Simulation summary

According to DFT-HSE06, interstitial Li in 3C-SiC (F-43m) (charge +1) has a Li–C interatomic distance (4 closest C neighbours) of 1.89 Å, a Li–C bond-stretching force constant (4 nearest C neighbours) of 5.1 eV/Å², a Li–Si interatomic distance (6 closest Si neighbours) of 2.25 Å and a Li–Si bond-stretching force constant (6 nearest Si neighbours) of 5.0 eV/Å².